Simulation summary

| Formula | Space group | System | Method | Result | experiment |
|---|---|---|---|---|---|
| KMg6AlGe3O13(OH)F | P-1 | - | DFT-r2SCAN | D<sub>calc</sub> 3.52 g/cm3; E<sub>hull</sub> (compound itself excluded from the hull) 21 meV atom⁻¹; E<sub>coh</sub> 5.14 eV/atom | - |
| Ba2TiO4 | Pnma | - | r2SCANh | calculated direct band gap 3.50 eV; calculated band gap with SOC 3.29 eV; D<sub>calc</sub> 6.01 g/cm3; E<sub>hull</sub> (compound itself excluded from the hull) 14 meV atom⁻¹ | Ba2TiO4 (P21/c): density = 5.3 g/cm³ (pycnometric) |
| monoclinic BaSrO<sub>4</sub> | #12 | - | DFT-HSE06 | calculated direct band gap 4.08 eV; calculated band gap with SOC 4.07 eV | - |
| Ba2PtAuC8 | P-6m2 | - | DFT-r2SCAN | calculated E<sub>g</sub> 0.00 eV | - |
| monoclinic Sn<sub>3</sub>Al<sub>2</sub>PbAg<sub>2</sub>S<sub>8</sub> | #14 | In replacing Sn (InSn) | derived from HSE06, and from the study of a defect (r2SCAN+rVV10, against HSE06's band edges) | energy separation between the dopant's acceptor level and the closer band edge 0.80 eV | - |
| rhombohedral SrBa<sub>3</sub>Te<sub>2</sub>Se<sub>2</sub> | #166 | - | QSGW with the vertex | bandgap E<sub>g</sub> (QSGW + vertex) 3.17 eV; minimum direct band gap from QSGW with vertex corrections 3.57 eV | - |
| tetragonal Ga<sub>4</sub>CoScGe | #123 | - | DFT-r2SCAN | D<sub>calc</sub> 6.77 g/cm3; E<sub>coh</sub> 3.79 eV/atom; electronic DOS g(E<sub>F</sub>) 0.372 per eV per atom | - |
| MgSO4 | I41/amd | - | DFT-r2SCAN | net magnetic moment μ 0.00 μB/atom | - |